Calculated properties

film of SiGe(110) on Bi2SiO5(110) / r2SCAN+rVV10 with HSE06 band edges / barrier height for holes going from SiGe to Bi2SiO5: 2.57 eV / barrier height for electrons going from Bi2SiO5 to SiGe: -0.155 eV
BaF2(110) contacted by IrO2(100) / r2SCAN+rVV10 with HSE06 band edges (remark: this method failed a lab check: a barrier's change between two metals on one substrate) / Schottky barrier height for electrons: 3.18 eV / Schottky barrier height for holes: 5.66 eV
Fm-3m SrS(100) on R-3c GaBO3(10-11) / r2SCAN+rVV10 with HSE06 band edges / barrier height for holes going from SrS to GaBO3: 2.29 eV / barrier height for electrons going from GaBO3 to SrS: -0.597 eV
BaMoO4(001)/t-HfO2(001) interface / r2SCAN+rVV10 / work of separation W_sep: 1.17 J/m^2 / shortest interatomic distance across the interface: 2.08 angstrom / potential step due to the interface dipole: -1.47 eV
Ba2Nb5O9(001)/SrS(100) interface / r2SCAN+rVV10 (remark: this method failed a lab check: work of separation) / work of separation W_sep: 1.90 J/m^2
Fm-3m ScS(100) on F-43m GaSb(100), fit 2 / r2SCAN+rVV10 with HSE06 band edges (remark: this method failed a lab check: a barrier's change between two metals on one substrate) / Schottky barrier height for electrons: 0.521 eV / Schottky barrier height for holes: 0.0936 eV
Fm-3m HfN(100) on Fm-3m NaF(100) / r2SCAN+rVV10 / shortest interatomic distance across the interface: 2.35 angstrom / potential step due to the interface dipole: 2.60 eV
RbBr(110)/K2Se(110) interface, lattice match 2 / r2SCAN+rVV10 / work of separation W_sep: 0.340 J/m^2 / shortest interatomic distance across the interface: 3.32 angstrom / potential step due to the interface dipole: -0.174 eV